DFT results

crystal & space group & system & functional & remark & result \\
\hline
4H-silicon carbide & - & chlorine–titanium complex (Cl_C–Ti_Si), 4H polytype, charge +2, spin 1/2, on the quasi-cubic site of C and the quasi-cubic site of Si, about Cs symmetry, nucleus: Ti with 4 C at 1.96 to 2.34 Å, 1 Cl at 2.42 Å and 1 Si at 2.62 Å, part of the defect and with the most spin & HSE06 & - & Voronoi spin population of the atom 0.754 electrons; s-orbital spin population in the atom's PAW sphere 0.005 electrons; net p-electron spin within the atom's projector augmented-wave sphere 0.004 electrons; d contribution to the site's PAW-sphere spin magnetisation 0.697 electrons \\
HfO2 & Pca21 & Sc on Hf's site next to Zr on Hf's site, charge 0, spin 1/2, about C1 symmetry, nucleus: Hf with 7 O at 2.03 to 2.24 Å, 2.24 Å from the atom with the most spin & PBEsol on HSE06 geometries & the electron may be partly the host's own & Voronoi spin population of the atom -0.008 electrons \\